Simulation summary

1. Ca2IrCdC (P4/mmm): SCAN formation enthalpy -0.40 eV atom⁻¹
2. Mg6ZrO8 (Fm-3m): MACE-MPA-0 (machine-learned potential) min. optical phonon freq. at Γ (imag. as negative) 120.4 cm⁻¹
3. RhLi2CsCl6 (R-3), at 6 gigapascals: r²SCAN min. optical phonon freq. at Γ (imag. as negative) 53.17 cm⁻¹
4. Na2ThAs2 (P-3m1), +1.2% biaxial strain in the (11-20) plane: GGA-PBEsol min. optical phonon freq. at Γ (imag. as negative) 103.5 cm⁻¹
5. CdLiPTe4 (I-4): r²SCAN min. optical phonon freq. at Γ (imag. as negative) 27.54 cm⁻¹, mean high-frequency relative permittivity 6.978, mean long-wavelength refractive index 2.642
6. KGeSb (P3m1): r²SCAN V/N 31.9 A^3/atom
7. YAgMgCa (F-43m): optB88-vdW D(E) averaged from about 0.2 eV below to about 0.2 eV above EF 0.722 states/eV per atom, ⟨vF⟩ 3.984 10⁵ m/s
8. Sr3OTe2 (P-3m1): SevenNet-l3i5 (machine-learned potential) formation enthalpy -1.86 eV atom⁻¹
9. AlAgSiTe4 (I-4): GGA-PBEsol bulk modulus 34 GPa
10. TaFeO4 (F222): r²SCAN (remark: doubtful) electron effective mass 9.33 m_e
11. B4 MgSe, uniaxial strain ε = +0.75% along [11-20]: SevenNet-0+D3(BJ) (machine-learned potential) energy difference ΔE with respect to the unstrained lattice 0.196 meV per atom, uniaxial stress σ (positive in tension) 0.323 GPa
12. FeCo4Mn (P6/mmm), +1.2% uniaxial strain along [0001]: PBEsol+SOC (remark: doubtful) D(E) averaged from about 0.2 eV below to about 0.2 eV above EF 1.002 states/eV per atom, largest single-site spin moment (m_max) 2.881 μB, largest magnitude of the atomic orbital moment μL 0.047 μB
13. AuPdNb6 (Pm-3): HSE D(E) averaged from about 0.4 eV below to about 0.4 eV above EF 0.873 states/eV per atom
14. YBaTe2F (P4/mmm): GGA-PBEsol formation enthalpy -2.24 eV atom⁻¹
15. Y3AuZn2 (P-3m1): GGA-PBEsol formation enthalpy -0.53 eV atom⁻¹
16. CdNaCs2F6 (Fm-3m), at 4 gigapascals: GGA-PBEsol (remark: without LO-TO splitting) highest optical phonon frequency at Γ 435 cm⁻¹
17. Ti2LaKO6 (Imm2): r²SCAN (remark: doubtful) mh* (harmonic average over directions) 1.913 m_e
18. Al2S3 (Pbcn): GLLB-SC computed bandgap energy 4.78 eV [experiment: Al2S3 (α, P61): band gap 4.1 eV (300 K)]
19. KRb2TeH (P4/mmm), uniaxial strain ε = +1% along [100]: GGA-PBEsol V/N 32.8 A^3/atom
20. ZrS (P4/nmm), -1.6% (110) biaxial strain: r²SCAN D(E) averaged from about 0.2 eV below to about 0.2 eV above EF 0.631 states/eV per atom, energy difference ΔE with respect to the unstrained lattice 9.310 meV per atom, mean in-plane stress (negative in compression) -5.413 GPa
21. Zn2V (P6/mmm): r²SCAN (remark: not the ground state; doubtful) crystal density 7.377 g/cm³, average nearest-neighbor distance 2.512 angstrom, lattice parameter a 4.146 angstrom, c-axis length 2.748 angstrom, avg. NN distance at the Zn site (11 neighbors) 2.658 angstrom
22. NiZrGe half-Heusler, -1.5% (001) biaxial strain: r²SCAN energy difference ΔE with respect to the unstrained lattice 7.342 meV per atom, mean in-plane stress (negative in compression) -4.709 GPa
23. Al3In4P6Sb (Cm), +1.5% shear, axes [001] and [010]: GGA-PBEsol (remark: without LO-TO splitting) highest optical phonon frequency at Γ 426 cm⁻¹
24. Ca2SrTeSe2 (Cm): mBEEF mh* (harmonic average over directions) 0.476 m_e